DFT results

HSE06 gives FeMn2PtNi4 [Pmmm] (remark: not the ground state; doubtful: it relaxed to a cell whose proportions differ from the given one's by over 8%) a volume of 12.8 Å³/atom.
PBEsol gives Cl2 I2 Mg1 Tl2 [I4/mmm, tetragonal] (at 1.5 GPa) a bulk modulus of 34 GPa.
PBEsol gives intermetallic La$_{2}$YNi$_{9}$ [R$\bar{3}$m, rhombohedral] (+1.12% shear strain between [0001] and [1-100]) a density of states within about 0.4 eV of the Fermi level of 0.963 states/eV per atom, an energy relative to the unstrained cell of 0.275 meV/atom and a shear stress of 0.541 GPa.
PET-OMat-S (machine-learned potential) gives intermetallic IrNiCuAl [Pmmm, orthorhombic] a volume of 12.6 Å³/atom.
r²SCAN+rVV10 predicts that the potassium magnesium cobalt hydride K$_{2}$MgCoH$_{6}$ [P$\bar{3}$m1, trigonal] (at 5 GPa) has a density of states within about 0.2 eV of the Fermi level of 0.286 states/eV per atom.
MACE-MPA-0+D3(BJ) (machine-learned potential) gives the magnesium zinc oxide Mg$_{4}$Zn$_{3}$O$_{7}$ [R3m, rhombohedral] an elastic Debye temperature of 662.0 K.
r²SCAN predicts that scheelite-type barium tungstate [I4$_{1}$/a, tetragonal] (-1.2% uniaxial strain along [001]) has a computed smallest direct gap of 5.148 eV.
HSE06 gives Mg1 Na4 Se8 Si2 Zn1 [Amm2, orthorhombic] a computed smallest direct gap of 2.178 eV.
BEEF-vdW predicts that S2 Se2 Te2 Zr3 [P$\bar{3}$m1, trigonal] (+2% biaxial strain in the (0001) plane) has an energy relative to the unstrained cell of 6.380 meV/atom and a mean in-plane stress, positive in tension of 1.822 GPa.
r²SCAN+rVV10 predicts that Nb4W2CoNi [R-3m] has a net magnetic moment of 0.33 μB/atom.
PBEsol+DMFT predicts that intermetallic MnRu$_{4}$Pb$_{3}$ [I4/mmm, tetragonal] has a largest lasting moment of a d shell in the paramagnet of 3.779 μB and a largest instantaneous moment of a d shell of 3.915 μB.
HSE06 predicts that the lead tin sulfide Pb$_{2}$SnS$_{3}$ [Immm, orthorhombic] (started as Imm2) has a computed smallest direct gap of 0.410 eV.
r²SCAN predicts that Al1 P5 Sb4 [I$\bar{4}$m2, tetragonal] has a volume of 26.1 Å³/atom.
BEEF-vdW predicts that Ti2VIr2CoAl2 [I-4] has a computed band gap of 0.00 eV.
HSE06 gives S1 Te5 Zn6 [P3m1, trigonal] a computed smallest direct gap of 1.477 eV and a median energy of the optical transitions of 5.527 eV.
PBEsol gives As2 Cu1 O6 [P$\bar{1}$, triclinic] a volume of 14.6 Å³/atom.
PBEsol predicts that MgV2B6 [P6/mmm] has a density of states within about 0.2 eV of the Fermi level of 0.257 states/eV per atom, a shear modulus (Hill average) of 233.9 GPa, a Young's modulus (Hill average) of 532.4 GPa, an elastic constant C11 of 634.3 GPa, an elastic constant C12 of 81.21 GPa and an elastic constant C13 of 94.78 GPa.
r²SCAN gives the tin silicide SnSi$_{2}$ [Pmna, orthorhombic] (+1% uniaxial strain along [010]) a lattice constant a of 4.026 Å, a lattice constant b of 12.67 Å, a lattice constant c of 5.697 Å, a density of 3.996 g/cm³, a mean distance to the nearest neighbour of 2.446 Å and a shortest distance from Sn to its first shell of neighbours of 2.596 Å.
HSE06 gives the cesium lithium vanadium iodide Cs$_{2}$LiVI$_{6}$ [P$\bar{3}$m1, trigonal] (+2% uniaxial strain along [0001]) a largest spin moment on one atom of 1.992 μB.
MS-PBEl gives Ba1 O6 Ru1 Sr1 Ti1 [F$\bar{4}$3m, cubic] a density of states within about 0.2 eV of the Fermi level of 0.220 states/eV per atom, a spin polarisation near the Fermi level of -99.84 % and a largest spin moment on one atom of 1.387 μB.
PBEsol gives intermetallic RuAuCd$_{2}$In$_{2}$ [P4/mmm, tetragonal] a bulk modulus of 86 GPa.
PBEsol predicts that Ag4 S6 Si1 Sn1 [Cm, monoclinic] (+1.5% shear strain between [100] and [010]) has a density of states within about 0.4 eV of the Fermi level of 0.125 states/eV per atom, an energy relative to the unstrained cell of 0.279 meV/atom and a shear stress of 0.271 GPa.
optB86b-vdW predicts that Cl1 H1 S1 Ti1 [R3m, rhombohedral] has a hole mass (harmonic mean over directions) of 1.160 m_e.
HSE06 predicts that As1 Bi1 Cs3 Na2 Rb1 [P3m1, trigonal] has a volume of 43.6 Å³/atom.